We ran LDA (VWN) on Ti3Mn2Fe [P4/mmm] ((001) plane strained biaxially by +1.5%) and found that its magnetization M is 0.0 μB/atom.

We ran optB86b-vdW on Cd2MnCl6 [P-31m] and found that its magnetization M is 0.6 μB/atom.

When LaMn2Ge2 [Fmmm] is calculated with r2SCAN, the magnetization M is 1.6 μB/atom. In experiments on LaMn2Ge2 (I4/mmm), the saturation moment per atom is 0.62 μB (single crystal, 0 K, magnetization).

We ran HSE06 on L12 FePt3 [Pm-3m] ((001) plane strained biaxially by +1.6%, remaining dimensions unchanged) (remark: not the ground state) and found that its magnetization M is 1.3 μB/atom. Experiment gives unstrained FePt3 (disordered, Fm-3m) a saturation moment per atom of 1 μB (disordered by plastic deformation, 24.9 at.% Fe).